DFT results

| Formula | Case | Theory | Remark | Result |
|---|---|---|---|---|
| Ta solute at the Σ5(210)[001] STGB in fcc Cu | one solute atom per 0.86 nm² | DFT-PBEsol | the same calculation in r2SCAN missed its lab check | solute binding energy at the most stable site relative to a substitutional site in bulk Cu, negative if bound -0.57 eV |
| Ag segregated to the coincidence interface between Cu(001) and TiN(001) | substituting on the most open Cu site, one solute atom per 0.83 nm², matched at 13:9 surface cells, rotated by 33.7°, TiN strained by 1.5% and 1.5% | DFT (r2SCAN) | not checked against measurements; an idealized interface, with no sites tried inside the TiN | segregation energy ΔE_seg from a bulk Cu substitutional site (negative if bound) -0.59 eV |
| Si at the Cu(111)/TaN(0001) coincidence interface with Ta-terminated WC-type TaN | one solute atom per 0.66 nm², matched at 4:3 surface cells, rotated by 30°, TaN strained by -0.6% and -0.6% | DFT (r2SCAN) | not checked against measurements; an idealized interface, with no sites tried inside the TaN | solute binding energy at the most stable site relative to a substitutional site in bulk Cu, negative if bound -0.58 eV |
| antimony at the coincidence-lattice interface of copper (111) with the (0001) face of β-phase Si3N4 | one solute atom per 0.50 nm², matched at 9:1 surface cells, rotated by 0°, Si3N4 strained by -0.3% and -0.3% | DFT (r2SCAN) | not checked against measurements; an idealized interface, with no sites tried inside the Si3N4 | solute binding energy at the most stable site relative to a substitutional site in bulk Cu, negative if bound -0.62 eV |
| Cl at the coincidence-site-lattice interface Cu(111)/bcc Ta(110) | one solute atom per 0.78 nm², matched at 14:10 surface cells, rotated by 10.2°, Ta strained by 3.1% and -2.7% | DFT (r2SCAN) | not checked against measurements; an idealized interface, with no sites tried inside the Ta | solute binding energy at the most stable site relative to a substitutional site in bulk Cu, negative if bound -1.04 eV |